First-principles data

| compound | symmetry | system | method | remark | result |
|---|---|---|---|---|---|
| Ge3S3SeTe2 | P31m, #157 | same cell size and shape as Hf3S3SeTe2 | r²SCAN+D3(BJ) | - | softest optical mode frequency at q = 0 (negative if unstable) 18.65 1/cm |
| Sr2ZnPbTe4 | P2/m, #10 | - | LDA | - | theoretical minimum direct energy gap 0.511 eV |
| Sc3Pb | P6_3/mmc, #194 | - | LDA | - | volume per atom 22.0 Å3/atom |
| Ba2Rh2Zn | R-3m, #166 | -2.4% biaxial strain in (0001), no Poisson relaxation | r2SCAN | - | mean in-plane stress σ∥ (positive = tensile) -3.578 GPa |
| LaTe2 | C2/m, #12 | - | PBEsol | - | heat of formation -1.26 eV atom⁻¹ |
| Co2C | Pnnm | -1.2% uniaxial strain along [100] | MACE-MPA-0 (machine-learned potential) | - | softest optical mode frequency at q = 0 (negative if unstable) 92.13 1/cm |
| Sn2HfS3Se3 | P3m1, #156 | - | PET-OMat-S+D3(BJ) (machine-learned potential) | - | volume per atom 23.8 Å3/atom |
| InNiO2 | C2/m | - | r2SCAN | - | N(E) within ~0.4 eV of EF 0.426 states/eV per atom; DOS spin polarization near EF 93.59 %; maximum zone-centre vibrational frequency of the computational cell 512.9 1/cm |
| TiPb2S3Se3 | P3m1, #156 | same cell size and shape as TiSn2S3Se3 | rVV10 | without LO-TO splitting | ω_max(Γ) 280 1/cm |
| CrPt2Pd | P4/mmm, #123 | - | PBEsol | - | N(E) within ~0.2 eV of EF 1.226 states/eV per atom; average band velocity magnitude at EF 2.869 10⁵ m/s; DOS spin polarization near EF 58.16 %; Hill shear modulus 104.3 GPa; Hill-averaged Young's modulus 273.5 GPa; elastic constant C11 340.9 GPa |
| C40 NbSi2 | P6422 | - | MS-PBEl | - | N(E) within ~0.2 eV of EF 0.375 states/eV per atom |
| La2FeAlO6 | I4/m, #87 | biaxially strained by +1.5% in the (001) plane | r²SCAN+rVV10 | not the ground state | magnetic moment 0.50 μB per atom |